DFT results

chalcopyrite ZnGeAs2 (I-42d), +3.6% biaxial strain in the (110) plane, other dimensions held
functional: DFT-HSE06
theoretical minimum vertical band gap: 0.456 eV
ΔE vs. the undeformed cell: 28.79 meV per atom
average of the two in-plane principal stresses (tension taken as positive): 5.219 GPa
observed: unstrained ZnGeAs2 (chalcopyrite, I-42d): band gap 1.15 eV (300 K)

rhombohedral In₂AgCa (No. 160)
functional: r2SCAN+SOC
theoretical energy band gap: 0.00 eV

cubic Ru₂NbTi (No. 225)
functional: WC+SOC
mean Fermi velocity ⟨vF⟩: 3.126 10⁵ m/s

monoclinic InHg₂AgSeS₃ (No. 8)
functional: TPSS
remark: doubtful: it includes the strain energy of another functional's geometry
ΔH_mix relative to AgHg₂InS₄ (Cm) and AgHg₂InSe₄ (Cm): 2.099 meV per atom